Calculated properties

interstitial H near the interface of SiO2 on relaxed Si0.75Ge0.25(001), amorphous SiO₂ layer, 5.8 Å away from interface 2, bonded to 1 oxygen when the charge is +1 and to 1 silicon when it is -1 / HISS (remark: one site in one model; shallow levels aren't counted; its depth differs with its charge) / most stable defect charge state with the Fermi energy at the valence-band maximum of Si₀.₇₅Ge₀.₂₅ 1 e / stable charge state for the Fermi level at the Si₀.₇₅Ge₀.₂₅ conduction band minimum -1 e